{"formula": "KCo2ScCl8", "sg": "C2/m", "xc": "r2SCAN+U+rVV10", "formation energy [eV per atom]": -1.65}
{"formula": "ordered ZrAs0.25P0.75", "sg": "#166", "xc": "DFT (r2SCAN)", "4d-projected electron count per Zr site in the occupied bands": 3.1, "mean energy of the filled zirconium 4d states measured from the Fermi level [eV]": -3.45, "4s-projected electron count per As site in the occupied bands": 1.5, "mean energy of the filled arsenic 4s states measured from the Fermi level [eV]": -11.74, "4p-projected electron count per As site in the occupied bands": 3.8, "mean energy of the filled arsenic 4p states measured from the Fermi level [eV]": -3.72}